Compound; Space group; System; Method; Remark; Result; measured
tetragonal LiCd2GaTe4; #121; -; MACE-MPA-0+D3(BJ) (machine-learned potential); -; average volume per atom 31.9 Å3/atom; -
orthorhombic PtHg4Cu3; #47; -; r2SCAN; -; formation enthalpy 0.14 eV atom⁻¹; -
orthorhombic Pt3AgCu4; #25; -; SG4; -; DOS within ~0.2 eV of EF 0.497 states/eV per atom; -
MgCdSn2Sb4; I-4; -; HSE06; -; average volume per atom 34.8 Å3/atom; -
triclinic AgMnPO5; #2; -; PBEsol; -; calculated minimum vertical band gap 0.267 eV; -
SrPdFeAs2; F222; -; LDA; -; total magnetic moment per atom 0.00 μB/atom; -
trigonal Pd2In3; #164; -; TASK; -; "reflectance at 589 nm 57.91 %; refractive index at a wavelength of 589 nm 3.054; optical constant k at λ = 589 nm 3.548; refractive index at a wavelength of 193 nm 1.173; optical constant k at λ = 193 nm 1.904"; -
monoclinic TlSeO2F; #11; -; PBEsol; -; calculated minimum vertical band gap 2.526 eV; -
cubic W6SnPb; #200; -; MACE-MPA-0 (machine-learned potential); -; formation enthalpy 0.61 eV atom⁻¹; -
orthorhombic Ti5CrMn6; #71; -; MACE-MPA-0 (machine-learned potential); -; average volume per atom 12.9 Å3/atom; -
SrAuIn; Pnma; -; PBEsol; -; bulk modulus 57 GPa; -
lime (CaO); -; -; HSE06; -; calculated VBM–CBM gap 5.31 eV; band gap 7.0 eV
Sc3VC2P2; P-3m1; -; PBEsol; without LO-TO splitting; ω_max(Γ) 577 cm^-1; -
rhombohedral Sr2AsF; #166; -; SevenNet-l3i5 (machine-learned potential); -; formation enthalpy -2.02 eV atom⁻¹; -
C8H12S4; P-1; at 1 GPa; TASK; -; calculated VBM–CBM gap 1.95 eV; -
Pt2FePd; Imm2; -; LDA; doubtful: it includes the strain energy of another functional's geometry; formation enthalpy 0.03 eV atom⁻¹; -
tetragonal CrCo7; #123; (001) plane strained biaxially by +1.5%; TASK; -; total magnetic moment per atom 1.92 μB/atom; -
orthorhombic AlMoIrRh; #47; -; r2SCAN; -; "density 12.03 g cm⁻³; ⟨dNN⟩ 2.649 Å; a 3.673 Å; unit-cell parameter b 3.819 Å; lattice parameter c 4.114 Å; mean Al-site bond distance (CN = 12) 2.738 Å"; -
triclinic C4H8N10O8; #2; at 4.5 GPa; rVV10; -; calculated minimum vertical band gap 2.486 eV; -
PdCo2Sn4; C2/m; +1.6% biaxial strain in the (100) plane; r2SCAN; -; "DOS within ~0.2 eV of EF 0.616 states/eV per atom; E(ε) − E(0) 5.968 meV/atom; average in-plane stress (σxx + σyy)/2 (tensile > 0) 3.072 GPa"; -
1T-TiSe2; -; uniaxially strained by +1.5% along [11-20]; r2SCAN+D3(BJ); -; mean strain normal to the load axis -0.375 %; -
orthorhombic CdB2O4; #66; -; r2SCAN-L; doubtful; reciprocal of the direction-averaged inverse hole effective mass 1.845 m_e; -
tetragonal MgHgZn2O4; #121; -; HSE06; -; calculated VBM–CBM gap 1.78 eV; -
monoclinic Co6Ga2Al; #12; -; HSE06; -; total magnetic moment per atom 1.10 μB/atom; -